DFT results

| compound | symmetry | case | theory | remark | magnetic moment [μ_B/atom] | measured |
|---|---|---|---|---|---|---|
| trigonal Ca2MnI6 | P-31m | 2D sheet, N = 2 layers | LDA | - | 0.56 | - |
| rhombohedral Mn3Co3Si2 | R3m | (11-20) surface, thickness t = 7.9 Å | LDA | - | 1.56 | - |
| orthorhombic Ni5Al | Pmmn | (010) surface, thickness t = 11.1 Å | r2SCAN | - | 0.41 | - |
| tetragonal RuCo4Si5 | P4/mmm | (101) surface, thickness t = 11.1 Å | PBEsol | - | 0.09 | - |
| tetragonal Mn3Ni2 | P4/mmm | (001) surface, thickness t = 7.6 Å | HSEsol | - | 2.79 | - |
| tetragonal FeCoPt2 | I4/mmm | (100) surface, thickness t = 3.8 Å | PBEsol | - | 1.51 | - |
| Sr2MnBiO6 | C2/m | - | r2SCAN | - | 0.34 | - |
| monoclinic FeCo4Ni8 | C2/m | (100) surface, thickness t = 11.7 Å | AM05 | - | 1.15 | - |
| orthorhombic SrNiF4 | Cmc2_1 | (010) surface, thickness t = 14.3 Å | r2SCAN+rVV10 | not the ground state | 0.33 | - |
| orthorhombic iron(II) fluoride | Pbcn | - | r2SCAN | not the ground state | 1.33 | FeF2 (amorphous): saturation moment per atom 1.3 μB (film, approximate; saturated at high field, below 21 K, magnetization) |
| perovskite gadolinium chromite | - | - | HSE06 | not the ground state | 2.00 | - |
| trigonal MnNi3Ga2 | P-3m1 | - | PBEsol | - | 0.64 | - |
| Ir2Co | - | thin (110)-oriented layer, around 9 Å thick, {100} surface in the parent cubic setting, substitutional Rh on the outermost Co sites | r2SCAN | - | 0.40 | - |
| hexagonal Mn2Ge | P-62m | (10-10) surface, thickness t = 16.7 Å | PBEsol | - | 1.88 | - |
| Mn3Sb | - | thin (111)-oriented layer, thickness ~9 Å, Rh replacing the outermost Mn atoms | PBEsol | - | 0.93 | - |
| Cr3Pt2Au3 | Cmmm | - | r2SCAN+rVV10 | not the ground state | 1.56 | - |
| tetragonal LaCoSb2 | P4/nmm | (100) surface, thickness t = 8.7 Å | PBEsol | - | 0.09 | - |
| tetragonal U2Ir2Ga | P4/mbm | - | r2SCAN | - | 0.68 | - |
| tetragonal iron indium sulfide | I-42m | (101) surface, thickness t = 14.8 Å | PBEsol | - | 0.57 | - |
| ZrMnPt2 | I4/mmm | (100) surface, 8.0 Å film | HSE06 | - | 1.10 | - |
| tetragonal KVF2Cl2 | P4/mmm | - | N12 | - | 0.33 | - |
| DyAu2In | Fm-3m | - | PBEsol | - | 1.18 | - |
| CaCoNiGe2 | I-4m2 | (100) surface, 5.9 Å film | optB88-vdW | - | 0.06 | - |
| trigonal Ti3Cu4Al2 | P-3m1 | (11-20) surface, thickness t = 8.5 Å | PBEsol | - | 0.17 | - |